First-principles data

When monoclinic FeICl5 [C2/c] is calculated with r2SCAN+U+rVV10, the μ0M is 0.22 T.
When monoclinic Sr2NiSbO6 [C2/m] is calculated with r2SCAN+U, the μ0M is 0.095 T and the degree of spin polarisation at the Fermi energy is 99 %.
We ran r²SCAN on AmTa2O7 [C2/m] and found that its μ0M is 0.48 T.
When tetragonal Ba4CuGa4 [P4_2/nmc] is calculated with r²SCAN, the μ0M is 0.035 T and the degree of spin polarisation at the Fermi energy is 55 %.
When rhombohedral Tl3PaU3S8 [R-3m] is calculated with r2SCAN+rVV10, the μ0M is 0.27 T.
When rhombohedral Co10Ge3O16 [R-3m] is calculated with r2SCAN+U, the μ0M is 0.47 T.
When MgMnO(AsO4) [P212121] is calculated with r2SCAN+U, the μ0M is 0.46 T.
When orthorhombic Li2CuZnF8 [Cmmm] is calculated with r²SCAN, the μ0M is 0.21 T and the degree of spin polarisation at the Fermi energy is 26 %.
When monoclinic K2CaUS4 [P2/m] is calculated with r2SCAN+rVV10, the μ0M is 0.11 T.
When triclinic CoAu2(CN)8·8H2O [P-1] is calculated with r2SCAN+rVV10, the μ0M is 0.069 T.
We ran r²SCAN on Ni15GaSi4 [P4/mmm] and found that its μ0M is 0.097 T and its degree of spin polarisation at the Fermi energy is -70 %.
We ran r2SCAN+U on rhombohedral KNa2CeBr6 [R3] and found that its μ0M is 0.034 T.
When MnPd4Au3 [I4/mmm] is calculated with r²SCAN, the μ0M is 0.44 T and the degree of spin polarisation at the Fermi energy is 1 %.
When trigonal Rb3AmV2O8 [P-3m1] is calculated with r²SCAN, the μ0M is 0.28 T.
We ran r²SCAN on orthorhombic HfTiMn [Imma] and found that its μ0M is 0.22 T and its degree of spin polarisation at the Fermi energy is -41 %.
We ran r²SCAN on HfMnGe [P4/nmm] and found that its μ0M is 0.75 T and its degree of spin polarisation at the Fermi energy is -26 %.